First-principles data

Calculations on tetragonal Rb2Mg2HF5 in P4/mmm with DFT (r2SCAN) yield a VB1–VB2 splitting of 2.67 eV.
With r2SCAN shifted to the HSE06 gap, we obtain for tetragonal Sr3Y2O6 in I4/mmm a long-wavelength refractive index of 1.86, an electronic dielectric constant of 3.46, a RI at 589 nm of 1.90, a static electronic birefringence of 0.055, an optical anisotropy Δn (589 nm) of 0.061 and an Abbe's number of 36.
With DFT (r2SCAN), we obtain for tetragonal Y2ScCBi in P4/mmm an absorptive part of the interband relative permittivity at 0.5 eV of 28, an absorptive part of the interband relative permittivity at 0.75 eV of 21, an absorptive part of the interband relative permittivity at 1 eV of 21, an absorptive part of the interband relative permittivity at 1.25 eV of 15, an absorptive part of the interband relative permittivity at 1.5 eV of 14 and an absorptive part of the interband relative permittivity at 2 eV of 8.0.
Calculations on monoclinic Au6Zn5Sn in P2/m with DFT (r2SCAN) yield a lightness (L*) of 89, a color coordinate a* of 1, a CIELAB yellow-blue coordinate b* of 1 and a metric chroma C*ab of 2.
Calculations on K2Na2Sm4Ta2O13 in C2/c with DFT (r2SCAN) yield a potassium electric field gradient (Vzz) of 1.35 ×10²¹ V/m², an asymmetry parameter of the electric field gradient at K of 0.74, an absolute value of the nuclear quadrupole coupling constant of potassium of 1.96 MHz, a highest nuclear quadrupole resonance frequency of potassium of 1.07 MHz, a sodium electric field gradient (Vzz) of 0.65 ×10²¹ V/m² and an asymmetry parameter of the electric field gradient at Na of 0.18.
Calculations on Sr3Rh3P2 in Pnma with DFT (r2SCAN) yield a NN Rh–P separation of 2.37 Å and a NN Sr–Rh separation of 2.76 Å.
With DFT (r2SCAN), we obtain for rhombohedral SrAgAuZn in R3m a NN Au–Zn separation of 2.67 Å, a NN Ag–Zn separation of 2.71 Å and a NN Sr–Ag separation of 3.21 Å.
Calculations on Sr2CaSn5 in Cmcm with DFT (r2SCAN) yield a real relative permittivity (n² − k²) at 633 nm of 3.4 and an imaginary permittivity ε″ at 633 nm of 26.
Calculations on monoclinic ZnSc6Se5 in C2/m with DFT (r2SCAN) yield a reflectance at a wavelength of 450 nm of 29 %, a reflectance at a wavelength of 550 nm of 38 %, a reflectance at a wavelength of 633 nm of 46 % and a reflectance at a wavelength of 650 nm of 47 %.
Calculations on C3H19NNa2O12P2 in P-1 with r2SCAN+rVV10 shifted to the HSE06 gap yield a direct optical absorption onset E_onset at 1 μm⁻¹ of 6.80 eV, a calculated absorption onset energy minus bandgap of 0.57 eV, a direct optical absorption onset E_onset at 10 μm⁻¹ of 8.40 eV, an absorption coefficient at 589 nm from direct transitions of 0.00 per μm and a photovoltaic efficiency limit of a 0.5 μm film from direct optical transitions of 0.0 %.
With hybrid DFT (HSE06), we obtain for BaCaO2 in Pnma a calculated Eg^dir of 4.27 eV and a calculated SOC-corrected band gap of 4.27 eV.
Calculations on rhombohedral K2Pb(CO3)2 in R-3m with DFT (r2SCAN) yield a NN C–O separation of 1.29 Å, a NN Pb–O separation of 2.52 Å and a NN K–O separation of 2.86 Å.
Calculations on MgGa2S4 in P-42m with DFT (r2SCAN) yield a calculated Eg^dir of 2.65 eV.
With r2SCAN+rVV10, we obtain for triclinic C16H19N2Sb in P-1 a Bader volume averaged over N sites of 14.3 Å^3, a Bader volume averaged over H sites of 6.7 Å^3, a Bader volume averaged over C sites of 10.2 Å^3 and a Bader volume averaged over Sb sites of 25.9 Å^3.
With DFT (r2SCAN), we obtain for SrPtWO6 in P312 a strontium electric field gradient (Vzz) of -3.42 ×10²¹ V/m², an asymmetry parameter of the electric field gradient at Sr of 0.00, an absolute value of the nuclear quadrupole coupling constant of strontium of 25.2 MHz, a highest nuclear quadrupole resonance frequency of strontium of 4.20 MHz, a tungsten electric field gradient (Vzz) of 14.9 ×10²¹ V/m² and an asymmetry parameter of the electric field gradient at W of 0.00.
Calculations on monoclinic La5Se7 in C2/m with r2SCAN+rVV10 yield an E_form of -2.3 eV/atom.